First-principles data

Task: estimate the ωB97M-V//ωB97X-D3(BJ) result for gaseous Sn(NH2)4 (name: tetraamidotin) (remark: not checked against measurements).
Answer: IE_v 9.23 eV, first adiabatic ionization energy 8.42 eV, adiabatic electron affinity (EA_a) 0.02 eV and VDE of the anion 1.44 eV

Q: What does r2SCAN-D4//ωB97X-D3(BJ) give for gaseous SnS (name: tin monosulfide) (remark: not checked against measurements)?
A: The IE_v is 9.52 eV, the first adiabatic ionization energy is 9.19 eV, the vertical EA is 0.90 eV, the adiabatic electron affinity (EA_a) is 1.05 eV and the VDE of the anion is 1.07 eV.

Q: What does B2GP-PLYP-D3(BJ)//ωB97X-D3(BJ) give for gaseous Mo(O)HCl (name: chlorohydridooxomolybdenum) (remark: not checked against measurements)?
A: The IE_v is 9.60 eV, the AIE (cation rearranges) is 8.72 eV, the vertical EA is 1.57 eV, the adiabatic electron affinity (EA_a) is 1.67 eV and the VDE of the anion is 1.70 eV.

Q: What does CCSD(T)//ωB97X-D3(BJ) give for gaseous AlMe(NHMe) (name: methyl(methylamido)aluminium) (remark: not checked against measurements)?
A: The IE_v is 7.18 eV, the first adiabatic ionization energy is 6.34 eV, the vertical EA is 0.69 eV, the adiabatic electron affinity (EA_a) is 1.03 eV and the VDE of the anion is 1.27 eV.

Q: What does CCSD(T)//ωB97X-D3(BJ) give for gaseous CO2 (name: carbon dioxide)?
A: The IE_v is 13.85 eV and the first adiabatic ionization energy is 13.73 eV.

Q: What does PBE0-D3(BJ)//ωB97X-D3(BJ) give for gaseous As(NCO)3 (name: tris(isocyanato)arsine) (remark: not checked against measurements)?
A: The IE_v is 10.37 eV, the first adiabatic ionization energy is 9.77 eV, the adiabatic electron affinity (EA_a) is 1.68 eV and the VDE of the anion is 3.81 eV.

Task: estimate the ωB97M-V//ωB97X-D3(BJ) result for gaseous Ru(NMe2) (name: (dimethylamido)ruthenium) (remark: not checked against measurements; not a one-electron transition, so may not be a spectrum's first strong band).
Answer: IE_v 6.80 eV

Q: What does r2SCAN-D4//ωB97X-D3(BJ) give for gaseous ClO3F (name: fluorotrioxochlorine) (remark: not checked against measurements)?
A: The IE_v is 12.73 eV, the first adiabatic ionization energy is 12.60 eV, the adiabatic electron affinity (EA_a) is 2.81 eV and the VDE of the anion is 4.44 eV.

Task: estimate the B2GP-PLYP-D3(BJ)//ωB97X-D3(BJ) result for gaseous BHBr2 (name: dibromoborane).
Answer: IE_v 10.84 eV and first adiabatic ionization energy 10.48 eV

Q: What does PBE0-D3(BJ)//ωB97X-D3(BJ) give for gaseous HC3N (name: cyanoacetylene)?
A: The IE_v is 11.49 eV and the first adiabatic ionization energy is 11.29 eV.

Task: estimate the B2GP-PLYP-D3(BJ)//ωB97X-D3(BJ) result for gaseous Si(iPr)Cl2 (name: dichloro(isopropyl)silicon) (remark: not checked against measurements).
Answer: IE_v 8.14 eV, first adiabatic ionization energy 7.06 eV, vertical EA 1.24 eV and VDE of the anion 2.87 eV

Q: What does ωB97M-V//ωB97X-D3(BJ) give for gaseous MoCl(CO)3 (name: tricarbonylchloromolybdenum) (remark: not checked against measurements)?
A: The IE_v is 8.68 eV, the first adiabatic ionization energy is 8.14 eV, the vertical EA is 2.87 eV, the adiabatic electron affinity (EA_a) is 3.22 eV and the VDE of the anion is 3.63 eV.